Computed values

| formula | space group | system | method | result |
|---|---|---|---|---|
| LaMnSbO6 | P312 | - | Boltzmann equation in r2SCAN+U | mean width of the phonons, as a share of their frequency, in r2SCAN+U at 300 K 1.0 % |
| paramelaconite (Cu4O3) | - | - | Boltzmann equation in r2SCAN+U | mean width of the phonons, as a share of their frequency, in r2SCAN+U at 300 K 1.0 % |
| CuMgV2O7 | Cc | temperature: 300 | Boltzmann equation in r2SCAN+U | mean width of the phonons, as a share of their frequency, in r2SCAN+U at 300 K 4.6 %; share of the lattice thermal conductivity that is tunnelling between modes in r2SCAN+U at 300 K 38.8 % |
| Mg8Mn3O11 | R-3m | - | Boltzmann equation in r2SCAN+U | mean width of the phonons, as a share of their frequency, in r2SCAN+U at 300 K 1.5 % |
| Bi2FeGaO6 | P1 | temperature: 300 | Boltzmann equation in r2SCAN+U | mean width of the phonons, as a share of their frequency, in r2SCAN+U at 300 K 10.0 % |
| GeV2O6 | P42/mnm | temperature: 300 | Boltzmann equation in r2SCAN+U | mean width of the phonons, as a share of their frequency, in r2SCAN+U at 300 K 2.3 %; share of the lattice thermal conductivity that is tunnelling between modes at 300 K by the Boltzmann equation in r2SCAN+U 7.00 % |
| BiNiIO6 | P312 | temperature: 300 | Boltzmann equation in r2SCAN+U | mean width of the phonons, as a share of their frequency, in r2SCAN+U at 300 K 1.4 %; share of the lattice thermal conductivity that is tunnelling between modes at 300 K by the Boltzmann equation in r2SCAN+U 3.70 % |
| Ga4V2O9 | C2/m | temperature: 300 | Boltzmann equation in r2SCAN+U | mean width of the phonons, as a share of their frequency, in r2SCAN+U at 300 K 1.2 %; share of the lattice thermal conductivity that is tunnelling between modes at 300 K by the Boltzmann equation in r2SCAN+U 4.23 % |
| ScVO3 | Ibca | temperature: 300 | Boltzmann equation in r2SCAN+U | mean width of the phonons, as a share of their frequency, in r2SCAN+U at 300 K 1.0 %; share of the lattice thermal conductivity that is tunnelling between modes in r2SCAN+U at 300 K 5.53 % |
| NaCu(SO4)F | C2/c | - | Boltzmann equation in r2SCAN+U | mean width of the phonons, as a share of their frequency, in r2SCAN+U at 300 K 13.3 % |
| Fe2WO6 | P42/mnm | temperature: 300 | Boltzmann equation in r2SCAN+U | mean width of the phonons, as a share of their frequency, in r2SCAN+U at 300 K 3.4 %; share of the lattice thermal conductivity that is tunnelling between modes at 300 K by the Boltzmann equation in r2SCAN+U 9.00 % |
| AgMn(PO4)2 | P21/c | temperature: 300 | Boltzmann equation in r2SCAN+U | mean width of the phonons, as a share of their frequency, in r2SCAN+U at 300 K 1.4 %; share of the lattice thermal conductivity that is tunnelling between modes at 300 K by the Boltzmann equation in r2SCAN+U 6.70 % |
| NiTiTeO6 | P42nm | temperature: 300 | Boltzmann equation in r2SCAN+U | mean width of the phonons, as a share of their frequency, in r2SCAN+U at 300 K 1.2 %; share of the lattice thermal conductivity that is tunnelling between modes at 300 K by the Boltzmann equation in r2SCAN+U 2.47 % |
| LaNiO2(O2) | P-1 | - | Boltzmann equation in r2SCAN+U | mean width of the phonons, as a share of their frequency, in r2SCAN+U at 300 K 2.5 % |
| A-site-ordered perovskite SrCu3Sn4O12 | - | - | Boltzmann equation in r2SCAN+U | mean width of the phonons, as a share of their frequency, in r2SCAN+U at 300 K 1.1 % |
| cubic spinel cobalt ferrite | - | - | Boltzmann equation in r2SCAN+U | mean width of the phonons, as a share of their frequency, in r2SCAN+U at 300 K 1.7 % |
| CuHgMn2O6 | C2/m | temperature: 300 | Boltzmann equation in r2SCAN+U | mean width of the phonons, as a share of their frequency, in r2SCAN+U at 300 K 0.9 %; share of the lattice thermal conductivity that is tunnelling between modes at 300 K by the Boltzmann equation in r2SCAN+U 1.21 % |
| Zn3MnFe8O16 | R3m | temperature: 300 | Boltzmann equation in r2SCAN+U | mean width of the phonons, as a share of their frequency, in r2SCAN+U at 300 K 1.9 %; share of the lattice thermal conductivity that is tunnelling between modes at 300 K by the Boltzmann equation in r2SCAN+U 4.42 % |
| popovite (Cu5O2(AsO4)2) | - | temperature: 300 | Boltzmann equation in r2SCAN+U | mean width of the phonons, as a share of their frequency, in r2SCAN+U at 300 K 4.0 %; share of the lattice thermal conductivity that is tunnelling between modes at 300 K by the Boltzmann equation in r2SCAN+U 18.06 % |
| PtVO4 | I41md | - | Boltzmann equation in r2SCAN+U | mean width of the phonons, as a share of their frequency, in r2SCAN+U at 300 K 1.0 % |